{"formula": "Heusler MnCo₂Sn", "xc": "TM", "density of states N(E) averaged over approximately E_F ± 0.2 eV [states/eV per atom]": 0.337, "average electron speed at the Fermi level [10⁵ m/s]": 5.224, "spin polarization near the Fermi level [%]": 80.71, "largest on-site spin moment [μB]": 3.159, "measured": "ordered moment = 3.6 μB (L2_1, for Mn)"}
{"formula": "NbWS₄", "sg": "No. 160", "xc": "GFN1-xTB (tight binding)", "remark": "doubtful: it relaxed to a cell whose proportions differ from the given one's by over 8%", "density of states N(E) averaged over approximately E_F ± 0.2 eV [states/eV per atom]": 0.736}
{"formula": "MnTe2", "sg": "Pnnm", "xc": "v2-sregTM", "density of states N(E) averaged over approximately E_F ± 0.2 eV [states/eV per atom]": 0.256, "largest on-site spin moment [μB]": 1.579, "measured": "MnTe2 (cubic, Pa-3): ordered moment = 5 μB (for Mn, 4.2 K)"}
{"formula": "ZnV₂Se₄", "sg": "No. 12", "case": "ε_biax = +0.5% in the (001) plane", "xc": "DFT-PBEsol", "density of states N(E) averaged over approximately E_F ± 0.2 eV [states/eV per atom]": 0.503, "ΔE vs. the undeformed cell [meV/atom]": 0.290, "average in-plane stress (tensile positive) [GPa]": 0.706}
{"formula": "Re₃Pt", "sg": "No. 221", "case": "lattice fixed to that of Mn₃Pt", "xc": "WC", "density of states N(E) averaged over approximately E_F ± 0.2 eV [states/eV per atom]": 0.726, "average electron speed at the Fermi level [10⁵ m/s]": 5.988}
{"formula": "CrAs", "sg": "I41md", "case": "on the lattice of VAs", "xc": "WC", "density of states N(E) averaged over approximately E_F ± 0.2 eV [states/eV per atom]": 0.970, "average electron speed at the Fermi level [10⁵ m/s]": 1.416, "spin polarization near the Fermi level [%]": 44.13, "largest on-site spin moment [μB]": 1.266, "measured": "unstrained CrAs (MnP type, Pnma): ordered moment = 1.7 μB (for Cr, double helical order)"}
{"formula": "fluorite-type PtSn₂", "case": "ε_biax = +0.75% in the (111) plane", "xc": "HISS+SOC", "density of states N(E) averaged over approximately E_F ± 0.2 eV [states/eV per atom]": 0.272, "average electron speed at the Fermi level [10⁵ m/s]": 9.505, "ΔE vs. the undeformed cell [meV/atom]": 1.313, "average in-plane stress (tensile positive) [GPa]": 1.233}
{"formula": "Zr₂Ir₂Al₃Ga", "sg": "No. 8", "case": "ε_biax = +2% in the (010) plane", "xc": "DFT (r2SCAN)", "density of states N(E) averaged over approximately E_F ± 0.2 eV [states/eV per atom]": 0.405, "ΔE vs. the undeformed cell [meV/atom]": 8.398, "average in-plane stress (tensile positive) [GPa]": 3.716}
{"formula": "ZrRu₅Si₄", "sg": "No. 123", "case": "strained +2.25% in shear between [001] and [100]", "xc": "hybrid DFT (HSE06)", "density of states N(E) averaged over approximately E_F ± 0.2 eV [states/eV per atom]": 0.276, "ΔE vs. the undeformed cell [meV/atom]": -0.394, "tangential stress [GPa]": 0.179}
{"formula": "Ti₃Pd₄", "sg": "No. 139", "xc": "DFT (r2SCAN)", "density of states N(E) averaged over approximately E_F ± 0.2 eV [states/eV per atom]": 0.906}
{"formula": "Mg₂Si₃", "sg": "No. 58", "xc": "DFT-PBEsol", "remark": "doubtful", "density of states N(E) averaged over approximately E_F ± 0.2 eV [states/eV per atom]": 0.445}
{"formula": "A15 Nb3Ge", "sg": "Pm-3n", "case": "-1.5% biaxial strain in the (111) plane, other dimensions held", "xc": "MS2", "remark": "doubtful: the cells may differ in a second way, such as a distortion that only some of them made, so their differences needn't come from the stated change", "density of states N(E) averaged over approximately E_F ± 0.2 eV [states/eV per atom]": 1.290}
{"formula": "BeNi2Si", "sg": "P4/mmm", "xc": "HSE12s", "density of states N(E) averaged over approximately E_F ± 0.2 eV [states/eV per atom]": 0.284, "average electron speed at the Fermi level [10⁵ m/s]": 9.130, "polycrystalline shear modulus in the Voigt-Reuss-Hill approximation [GPa]": 73.14, "E_VRH [GPa]": 195.8, "elastic constant C11 [GPa]": 238.3, "elastic constant C12 [GPa]": 189.5}
{"formula": "Fe₂Se₃", "sg": "No. 167", "xc": "PBEsol+SOC", "density of states N(E) averaged over approximately E_F ± 0.2 eV [states/eV per atom]": 0.722}
{"formula": "PdPt₃In₄", "sg": "No. 229", "case": "uniaxial [110] strain of -0.75%", "xc": "r2SCAN+SOC", "density of states N(E) averaged over approximately E_F ± 0.2 eV [states/eV per atom]": 0.320}
{"formula": "In₅Sn₂", "sg": "No. 12", "case": "uniaxial [100] strain of +1%", "xc": "DFT-PBEsol", "remark": "doubtful", "density of states N(E) averaged over approximately E_F ± 0.2 eV [states/eV per atom]": 0.450}
{"formula": "Hf₂TaS₂Se₄", "sg": "No. 156", "xc": "vdW-DF-C09", "density of states N(E) averaged over approximately E_F ± 0.2 eV [states/eV per atom]": 0.307}
{"formula": "Co₇Sn", "sg": "No. 225", "xc": "OFR2", "density of states N(E) averaged over approximately E_F ± 0.2 eV [states/eV per atom]": 1.001, "spin polarization near the Fermi level [%]": -65.13, "largest on-site spin moment [μB]": 1.783}
{"formula": "CoNi₅", "sg": "No. 189", "case": "+2% equibiaxial strain in (0001), other strain components zero", "xc": "TM", "density of states N(E) averaged over approximately E_F ± 0.2 eV [states/eV per atom]": 1.540, "spin polarization near the Fermi level [%]": -79.47, "largest on-site spin moment [μB]": 1.895}
{"formula": "WAlSe₄", "sg": "No. 65", "xc": "hybrid DFT (HSE06)", "density of states N(E) averaged over approximately E_F ± 0.2 eV [states/eV per atom]": 0.346}
{"formula": "WAu₅", "sg": "No. 189", "xc": "SG4", "density of states N(E) averaged over approximately E_F ± 0.2 eV [states/eV per atom]": 0.572}
{"formula": "TiIr", "sg": "No. 123", "case": "strained +5.4% in shear between [001] and [100]", "xc": "hybrid DFT (HSE06)", "density of states N(E) averaged over approximately E_F ± 0.2 eV [states/eV per atom]": 0.592, "average electron speed at the Fermi level [10⁵ m/s]": 5.716, "ΔE vs. the undeformed cell [meV/atom]": 10.68, "tangential stress [GPa]": 4.508}
{"formula": "Y₂Pt₂Ga₃", "sg": "No. 12", "xc": "DFT-PBEsol", "density of states N(E) averaged over approximately E_F ± 0.2 eV [states/eV per atom]": 0.602}
{"formula": "Fe₃PtPd₄", "sg": "No. 47", "xc": "SCAN", "density of states N(E) averaged over approximately E_F ± 0.2 eV [states/eV per atom]": 0.635, "spin polarization near the Fermi level [%]": -57.99, "largest on-site spin moment [μB]": 3.339}
{"formula": "VCo₃", "sg": "No. 139", "case": "lattice fixed to that of VPd₃", "xc": "DFT (r2SCAN)", "remark": "doubtful", "density of states N(E) averaged over approximately E_F ± 0.2 eV [states/eV per atom]": 0.943, "average electron speed at the Fermi level [10⁵ m/s]": 2.967, "spin polarization near the Fermi level [%]": -36.71, "largest on-site spin moment [μB]": 2.183}
{"formula": "W₂VS₃Se₃", "sg": "No. 8", "case": "ε_biax = -3% in the (100) plane", "xc": "r2SCAN+D3(BJ)", "density of states N(E) averaged over approximately E_F ± 0.2 eV [states/eV per atom]": 0.383, "ΔE vs. the undeformed cell [meV/atom]": 16.63, "average in-plane stress (tensile positive) [GPa]": -4.792}
{"formula": "In₃N₂As", "sg": "No. 139", "xc": "MN15-L", "density of states N(E) averaged over approximately E_F ± 0.2 eV [states/eV per atom]": 0.220}
{"formula": "B2 TiRu", "case": "uniaxial [111] strain of -1.5%", "xc": "HSEsol", "density of states N(E) averaged over approximately E_F ± 0.2 eV [states/eV per atom]": 0.159, "average electron speed at the Fermi level [10⁵ m/s]": 9.192, "ΔE vs. the undeformed cell [meV/atom]": 3.406, "uniaxial stress σ (positive in tension) [GPa]": -4.894}
{"formula": "FeTe₃", "sg": "No. 11", "case": "lattice fixed to that of TiTe₃", "xc": "hybrid DFT (HSE06)", "density of states N(E) averaged over approximately E_F ± 0.2 eV [states/eV per atom]": 0.321}
{"formula": "Ru₂NiAgAl₆", "sg": "No. 38", "xc": "HISS", "density of states N(E) averaged over approximately E_F ± 0.2 eV [states/eV per atom]": 0.093}
{"formula": "TiAg₂Al₅", "sg": "No. 139", "case": "lattice fixed to that of TiCo₂Al₅", "xc": "HSE12", "density of states N(E) averaged over approximately E_F ± 0.2 eV [states/eV per atom]": 0.255}
{"formula": "RuCo₄Cu₃", "sg": "No. 47", "xc": "DFT-PBEsol", "density of states N(E) averaged over approximately E_F ± 0.2 eV [states/eV per atom]": 1.218, "spin polarization near the Fermi level [%]": -43.99, "largest on-site spin moment [μB]": 1.596}